Calculated properties

Calculations on Cl-atom loss on electron ionization of gaseous TaCl2 (products: TaCl⁺ + Cl + 2 e⁻) with B2GP-PLYP-D3(BJ)//ωB97X-D3(BJ) (remark: not checked against measurements; a ground state's spin is unsure) yield a thermochemical threshold energy at 0 K of 12.57 eV. Calculations on GeCl(g) + e⁻ → Ge(g) + Cl⁻(g) with r2SCAN-D4//ωB97X-D3(BJ) (remark: not checked against measurements; an atom's spin-orbit lowering may be too small) yield a thermochemical threshold energy at 0 K of 0.60 eV. Calculations on the gas-phase dissociative ionization e⁻ + GaMe3(C2H4) → GaMe3⁺ + C2H4 + 2 e⁻ with r2SCAN-D4//ωB97X-D3(BJ) (remark: not checked against measurements) yield a thermochemical threshold energy at 0 K of 8.60 eV. With ωB97M-V//ωB97X-D3(BJ), we obtain for the gas-phase dissociative electron attachment e⁻ + Ta(NEt)Br3 → Ta(NEt)Br2⁻ + Br (remark: not checked against measurements; a ground state's spin is unsure; spin-contaminated) a thermochemical threshold energy at 0 K of 2.60 eV. Calculations on the gas-phase ion-pair formation e⁻ + Si(NMe2)2(OEt) → Si(NMe2)2⁺ + OEt⁻ + e⁻ with B2GP-PLYP-D3(BJ)//ωB97X-D3(BJ) (remark: not checked against measurements) yield a thermochemical threshold energy at 0 K of 8.70 eV. With r2SCAN-D4//ωB97X-D3(BJ), we obtain for dissociative ionization of gaseous WSCl4 into WSCl3 + Cl⁺ + 2 e⁻ by electron impact (remark: not checked against measurements) a thermochemical threshold energy at 0 K of 16.15 eV. Calculations on the dipolar dissociation (DD) channel e⁻ + SiF2ClBr → F⁻ + [SiFClBr]⁺ + e⁻ (gas phase) with CCSD(T)//ωB97X-D3(BJ) (remark: not checked against measurements) yield a thermochemical threshold energy at 0 K of 11.41 eV. Calculations on electron-impact ion-pair formation from gas-phase TaCl5(NH3) producing TaCl5⁻ and NH3⁺ with PBE0-D3(BJ)//ωB97X-D3(BJ) (remark: not checked against measurements) yield a thermochemical threshold energy at 0 K of 8.71 eV. With PBE0-D3(BJ)//ωB97X-D3(BJ), we obtain for the gas-phase dissociative ionization e⁻ + Rh(Me-amd)(cod) → Rh(Me-amd) + cod⁺ + 2 e⁻ (Me-amd: N,N'-dimethylacetamidinato, cod: 1,5-cyclooctadiene) (remark: not checked against measurements; a ground state's spin is unsure) a thermochemical threshold energy at 0 K of 12.15 eV. Calculations on the process SbH(g) + e⁻ → Sb⁺(g) + H(g) + 2e⁻ with ωB97M-V//ωB97X-D3(BJ) (remark: not checked against measurements; an atom's spin-orbit lowering may be too small) yield a thermochemical threshold energy at 0 K of 11.10 eV. With ωB97M-V//ωB97X-D3(BJ), we obtain for the gas-phase dissociative ionization e⁻ + ZnEt(NHtBu) → Zn(NHtBu) + C2H5⁺ + 2 e⁻ (remark: not checked against measurements) a thermochemical threshold energy at 0 K of 11.01 eV. Calculations on the reaction BCl(PH3)(g) + e⁻ → B(PH3)(g) + Cl⁻(g) with CCSD(T)//ωB97X-D3(BJ) (remark: not checked against measurements; a ground state's spin is unsure; the neutral has a lower form) yield a thermochemical threshold energy at 0 K of 1.31 eV. Calculations on the gas-phase dissociative electron attachment e⁻ + MgF(NH2) → MgF + NH2⁻ with PBE0-D3(BJ)//ωB97X-D3(BJ) (remark: not checked against measurements) yield a thermochemical threshold energy at 0 K of 2.79 eV. With ωB97M-V//ωB97X-D3(BJ), we obtain for the gas-phase dissociative electron attachment e⁻ + SnH2(thf) → SnH(thf)⁻ (as loosely held pieces) + H (thf: tetrahydrofuran) (remark: not checked against measurements) a thermochemical threshold energy at 0 K of 1.94 eV. With CCSD(T)//ωB97X-D3(BJ), we obtain for the dipolar dissociation (DD) channel e⁻ + AlH3(OH2) → H⁻ + [AlH2(OH2)]⁺ + e⁻ (gas phase) (remark: not checked against measurements) a thermochemical threshold energy at 0 K of 8.59 eV. With CCSD(T)//ωB97X-D3(BJ), we obtain for the gas-phase dissociative ionization e⁻ + Te(OMe) → Te⁺ + OCH3 + 2 e⁻ (remark: not checked against measurements) a thermochemical threshold energy at 0 K of 11.00 eV. With PBE0-D3(BJ)//ωB97X-D3(BJ), we obtain for the gas-phase reaction e + VO(NH2) → NH2⁺ + VO + 2e (remark: not checked against measurements) a thermochemical threshold energy at 0 K of 14.26 eV. With CCSD(T)//ωB97X-D3(BJ), we obtain for the gas-phase dissociative ionization e⁻ + CClI → CI⁺ + Cl + 2 e⁻ a thermochemical threshold energy at 0 K of 11.71 eV. Calculations on dissociative ionization of gaseous TaCl5(OH2) into TaCl4(OH2) + Cl⁺ + 2 e⁻ by electron impact with B2GP-PLYP-D3(BJ)//ωB97X-D3(BJ) (remark: not checked against measurements) yield a thermochemical threshold energy at 0 K of 16.66 eV. With r2SCAN-D4//ωB97X-D3(BJ), we obtain for F-atom loss on electron ionization of gaseous SiF2BrI (products: SiFBrI⁺ + F + 2 e⁻) (remark: not checked against measurements) a thermochemical threshold energy at 0 K of 14.20 eV. Calculations on O-atom loss on electron ionization of gaseous NiO(OH) (products: Ni(OH)⁺ + O + 2 e⁻) with B2GP-PLYP-D3(BJ)//ωB97X-D3(BJ) (remark: not checked against measurements) yield a thermochemical threshold energy at 0 K of 11.97 eV. With ωB97M-V//ωB97X-D3(BJ), we obtain for the gas-phase ion-pair formation e⁻ + InH2(iPr) → InH2⁻ + iPr⁺ + e⁻ (remark: not checked against measurements) a thermochemical threshold energy at 0 K of 8.18 eV. With PBE0-D3(BJ)//ωB97X-D3(BJ), we obtain for the gas-phase dissociative electron attachment e⁻ + GaMe2(OSiH3) → GaMe(OSiH3) + CH3⁻ (remark: not checked against measurements) a thermochemical threshold energy at 0 K of 3.16 eV. Calculations on the gas-phase dissociative electron attachment e⁻ + WOCl3 → WCl3⁻ + O with r2SCAN-D4//ωB97X-D3(BJ) (remark: not checked against measurements) yield a thermochemical threshold energy at 0 K of 5.51 eV. With PBE0-D3(BJ)//ωB97X-D3(BJ), we obtain for the gas-phase dissociative ionization e⁻ + GeH3(CF3) → GeH2(CF3) + H⁺ + 2 e⁻ (remark: not checked against measurements) a thermochemical threshold energy at 0 K of 17.13 eV. Calculations on the gas-phase dissociative electron attachment e⁻ + Te(SiMe3)2 → Te(SiMe3)⁻ + SiMe3 with r2SCAN-D4//ωB97X-D3(BJ) (remark: not checked against measurements) yield a thermochemical threshold energy at 0 K of 0.64 eV. Calculations on the fragmentation of an isolated ScCl3(PH3) molecule into ScCl3⁻ and PH3 upon electron attachment with CCSD(T)//ωB97X-D3(BJ) (remark: not checked against measurements) yield a thermochemical threshold energy at 0 K of -0.79 eV. With PBE0-D3(BJ)//ωB97X-D3(BJ), we obtain for the gas-phase dissociative electron attachment e⁻ + CuCl(py) → CuCl⁻ + pyridine (py: pyridine) (remark: not checked against measurements) a thermochemical threshold energy at 0 K of 0.54 eV. Calculations on the gas-phase dissociative ionization e⁻ + SnMe(CF3) → Sn(CF3)⁺ + CH3 + 2 e⁻ with ωB97M-V//ωB97X-D3(BJ) (remark: not checked against measurements) yield a thermochemical threshold energy at 0 K of 10.12 eV. Calculations on H-atom loss on electron ionization of gaseous PHBr (products: PBr⁺ + H + 2 e⁻) with ωB97M-V//ωB97X-D3(BJ) (remark: not checked against measurements) yield a thermochemical threshold energy at 0 K of 11.95 eV. With PBE0-D3(BJ)//ωB97X-D3(BJ), we obtain for the gas-phase dissociative electron attachment e⁻ + ZrCl4(py) → ZrCl3(py)⁻ (rearranged) + Cl (py: pyridine) (remark: not checked against measurements) a thermochemical threshold energy at 0 K of 2.41 eV. With B2GP-PLYP-D3(BJ)//ωB97X-D3(BJ), we obtain for the gas-phase dissociative ionization e⁻ + SiF3(OtBu) → SiF2(OtBu) + F⁺ + 2 e⁻ (remark: not checked against measurements) a thermochemical threshold energy at 0 K of 24.36 eV.